compound & symmetry & system & theory & remark & Zn 2p binding energy shift with respect to the pristine bulk [eV] \\
\hline
IGZO & P2/m, monoclinic & gallium–oxygen divacancy (V(Ga)–V(O)), Ga and Zn ordered in rows, charge -1, on the O site with 2 Ga at 1.88 to 2.15 Å and 2 Zn at 1.97 Å, atom: Zn with 5 O at 1.95 to 2.11 Å, 3.0 Å from the defect & PBEsol ΔSCF on r2SCAN geometries & such values missed their lab check, which had only other elements & -0.85 \\